Simulation summary

| crystal | space group | theory | E_form [eV atom⁻¹] |
|---|---|---|---|
| ZrTaNb | I4mm | r²SCAN | 0.08 |